With r2SCAN+U and HSE06, we obtain for AlVSbO6 (space group #102) (remark: signs depend on the cell's orientation) a piezo coefficient d15 of -1.3 pC/N, a piezo coefficient d31 of -0.2 pC/N and a piezo coefficient d33 of 0.7 pC/N.

Calculations on MnCoGe (space group #156) with r2SCAN yield a √⟨u²⟩ per Cartesian component for Mn at 298 K of 0.079 Å, a √⟨u²⟩ per Cartesian component for Co at 298 K of 0.088 Å and a √⟨u²⟩ per Cartesian component for Ge at 298 K of 0.084 Å.

With r2SCAN, we obtain for Ca2ZnP2 (space group #36) (at a temperature of 300 K) a median group velocity of heat-carrying phonons along the direction of highest thermal conductivity of 2.5 km s⁻¹ and a median τ of heat-carrying phonons along the κ_max direction of 7.3 ps.

With r2SCAN, we obtain for wurtzite BeSe (space group #186) an E above hull of 7 meV/atom, a cohesive energy of 4.09 eV/atom and a volumetric mass density of 4.24 g/cm^3. In experiments on BeSe (F-43m), the cohesive energy is 725 kJ/mol (heats of formation). In experiments on BeSe (zincblende, F-43m), the density is 4.32 g/cm³ (calculated (X-ray) density).

Calculations on Ba3Sr4O7 (space group #71) (at a temperature of 300 K) with r2SCAN yield a lattice thermal conductivity κL of an individual 100 nm crystallite along the a axis of 2.1 W m-1 K-1, a single-grain lattice thermal conductivity κl (b axis, 100 nm grain) of 1.7 W m-1 K-1 and an intragranular κ_lat along the c axis (grain size 100 nm) of 1.5 W m-1 K-1.

With r2SCAN, we obtain for Sr5Ag2O8 (space group I4/mmm) a dω_max/dP of 5.6 cm-1/GPa, a mode Grüneisen parameter of the highest-frequency phonon of 0.99, a smallest Gruneisen parameter of phonon modes at 50 cm-1 and above of 0.5 and a K of 99 GPa.

With r2SCAN+U and HSE06, we obtain for Pb2Mn2CrO9 (space group #2) a static dielectric constant of 24.

With HSE06 + SOC, we obtain for ScSiTe3 (space group #162) an intrinsic electrical conductivity divided by the relaxation time at 600 K of 0.00061 ×10¹⁸ per Ω m s and an intrinsic electrical conductivity divided by the relaxation time at 900 K of 0.026 ×10¹⁸ per Ω m s.